Simulation summary

rhombohedral Mg$_{2}$NCl (R$\bar{3}$m, No. 166) was studied in r²SCAN, where its formation enthalpy equals -1.38 eV atom⁻¹. Zr6Ti4CuAg (I4/mmm) was studied in SOGGA, where its formation enthalpy equals -0.01 eV atom⁻¹. Within PET-MAD-S 1.6 (machine-learned potential), Sc2InAl2N5 (R-3m) is found to have a formation enthalpy of -1.39 eV atom⁻¹. Within HSE, orthorhombic Fr$_{2}$PdPtH$_{4}$ (Amm2, No. 38) is found to have a formation enthalpy of -0.38 eV atom⁻¹. Within TM, rhombohedral TaV$_{2}$C$_{2}$ (R$\bar{3}$m, No. 166) is found to have a formation enthalpy of -0.59 eV atom⁻¹. Within r²SCAN, ThCr2Si2-type BaRh$_{2}$As$_{2}$ is found to have a formation enthalpy of -0.94 eV atom⁻¹. Zr3Pd (Pm-3n) was studied in mBEEF, where its formation enthalpy equals -0.38 eV atom⁻¹. Within HSE, zircon-type ScVO4 (I41/amd) (remark: doubtful: it includes the strain energy of another functional's geometry) is found to have a formation enthalpy of -3.05 eV atom⁻¹. tetragonal TaVFe$_{4}$Ga$_{2}$ (I4/mmm, No. 139) was studied in GGA-PBEsol, where its formation enthalpy equals -0.28 eV atom⁻¹. ZrCuGe2 (P4/nmm) was studied in optB88-vdW, where its formation enthalpy equals -0.47 eV atom⁻¹. hexagonal Y$_{3}$ZnAl$_{3}$Si$_{2}$ (P$\bar{6}$2m, No. 189) was studied in MS-PBEl, where its formation enthalpy equals -0.60 eV atom⁻¹. Within PET-OMat-S (machine-learned potential), orthorhombic MgZnTe$_{2}$ (Pmn2$_{1}$, No. 31) is found to have a formation enthalpy of -0.67 eV atom⁻¹. Within PET-OMAD-S (machine-learned potential), CaZn4Se5 (I-4m2) is found to have a formation enthalpy of -0.85 eV atom⁻¹. Within GGA-PBEsol, tetragonal Sr$_{3}$Al$_{2}$O$_{6}$ (I4/mmm, No. 139) is found to have a formation enthalpy of -2.99 eV atom⁻¹. When Sr3Al2O6 (Pa-3) is measured, the formation enthalpy is -844.79 kcal/mol (298 K). Within r²SCAN, monoclinic VNO (P2$_{1}$/c, No. 14) (remark: doubtful: it includes the strain energy of another functional's geometry) is found to have a formation enthalpy of -1.48 eV atom⁻¹. monoclinic Ba$_{2}$SiO$_{4}$ (P2$_{1}$/m, No. 11) was studied in WC (remark: doubtful: it includes the strain energy of another functional's geometry), where its formation enthalpy equals -2.99 eV atom⁻¹. Experiment gives Ba2SiO4 (Pnma) a formation enthalpy of -549.03 kcal/mol (298 K). CdAt2 (P42/nmc) was studied in r²SCAN+D3(BJ), where its formation enthalpy equals -0.78 eV atom⁻¹. cubic FrAsN$_{2}$ (Fd$\bar{3}$m, No. 227) was studied in r²SCAN, where its formation enthalpy equals 0.29 eV atom⁻¹. Within SCAN, VRu3 (Pm-3m) is found to have a formation enthalpy of -0.10 eV atom⁻¹. rhombohedral La$_{2}$IrTe (R$\bar{3}$m, No. 166) was studied in RPA@r²SCAN, where its formation enthalpy equals -1.14 eV atom⁻¹. Ga5AlP4Bi2 (Pmm2) was studied in r²SCAN, where its formation enthalpy equals -0.29 eV atom⁻¹. Within rev-vdW-DF2, tetragonal BaGa$_{3}$Si (I4mm, No. 107) (remark: doubtful: it includes the strain energy of another functional's geometry) is found to have a formation enthalpy of -0.39 eV atom⁻¹. tetragonal TiNb$_{2}$Pt (P4$_{2}$/mmc, No. 131) was studied in DFT-LDA, where its formation enthalpy equals -0.52 eV atom⁻¹. Within PET-OMAD-S (machine-learned potential), cubic AgBC$_{4}$N$_{4}$ (P$\bar{4}$3m, No. 215) is found to have a formation enthalpy of 0.34 eV atom⁻¹.